1. gaseous Ti(N(CH3)2)I3: ωB97X-D3(BJ) dipole moment 4.19 D
2. Cl monomer on Al(111): transition-state theory on RPBE with r2SCAN+rVV10's prefactor (remark: the same calculation in r2SCAN+rVV10 missed its lab check on barriers) rate per path of hopping in the easiest direction (25 °C) 4.6e+08 s⁻¹, rate per path of hopping in the easiest direction (100 °C) 2.4e+09 s⁻¹, rate per path of hopping in the easiest direction (250 °C) 1.6e+10 s⁻¹, rate per path of hopping in the easiest direction (400 °C) 4.4e+10 s⁻¹
3. first intermediate in the aqueous cleavage of the Si-F bond of Si(OH)F2-F by water, 3 further explicit waters, in pure water, associative path; at this point: adduct: ωB97M-V/SMD//B3LYP-D4 Si-F Wiberg bond order (bond to the leaving group) 0.52, intrinsic atomic orbital charge on the central Si 2.03 e, intrinsic atomic orbital charge on the leaving F -0.65 e
4. low-cristobalite SiO2(101) with 4.9 single silanol groups per square nanometre, reaction O-H* + Hf(OMe)4 → O-Hf(OMe)3* + MeOH (first ligand exchange), 1.63 nm² cell: r2SCAN+rVV10 Bader charge of the reacting H atom at the transition state 0.63 e, Bader charge of the reacting Hf atom at the transition state 2.69 e
5. clean TiN(100) vs. a-SiO2 with 4.1 OH/nm², initial uptake of RuO4 after the inhibitor HCOOH (100 Pa; a full layer wherever it stays), precursor at 10 Pa: transition-state theory on rev-vdW-DF2//r2SCAN+rVV10 (no better than guessing on published processes) (remark: this method missed its lab check on sticking probabilities; first steps on ideal surfaces, not a film's selectivity; one patch of a glass that a learned potential made; the slab has a lower form; this approach missed its lab check on selectivity; uptake on SiO2 is rough) log10 of the uptake rate on TiN(100) over that on SiO2 (150 °C) 3.9, log10 of the uptake rate on TiN(100) over that on SiO2 (250 °C) 3.1, log10 of the uptake rate on TiN(100) over that on SiO2 (350 °C) 2.6
6. an adlayer of NH2 on Al-terminated γ-TiAl(110), 1.37 nm² cell: rev-vdW-DF2 (remark: not checked against measurements; at best metastable in rev-vdW-DF2; a forced packing, past saturation) mean formation energy per adsorbate (17.5 per nm², against NH3(g) and H2(g)) -0.06 eV
7. TiCl4 on a fluorinated monoclinic ZrO2(001) slab with 7.5 F in bridging sites per nm², coverage 0.93 per nm², intact: RPBE-D3//r2SCAN+rVV10 (remark: not checked against measurements) adsorption energy (negative if bound) -1.29 eV
8. reaction Pt(MeCp)(CH3)3(g) + SiH2Cl2(g) → PtSi(s) + cyclo[C(CH2)CHCHCHCH](g) + 3/2 C2H4(g) + 2 H2(g) + 2 HCl(g): RPBE//rev-vdW-DF2 (remark: this method missed its lab check, putting depositions too far uphill) electronic reaction energy 1.47 eV, reaction free energy with each gas at 1 bar (200 °C) -1.75 eV, reaction free energy with each gas at 1 bar (300 °C) -2.31 eV, reaction free energy with each gas at 1 bar (400 °C) -2.87 eV